Simulation summary

a-SiO2 slab with 4.1 surface OH per nm², trichloro(cyclopentadienyl)hafnium adsorbed on a full inhibitor layer of (dimethylamino)trimethylsilane (bound by SiMe3(NMe2) + H* → SiC3H9* + C2H7N; 2.8 per nm²), less one molecule per cell,, 1.45 nm² cell by ωB97M-V//r2SCAN+rVV10 (remark: not checked against measurements; one patch of a glass that a learned potential made; the slab has a lower form) => molecular ΔE_ads (negative for binding) -0.84 eV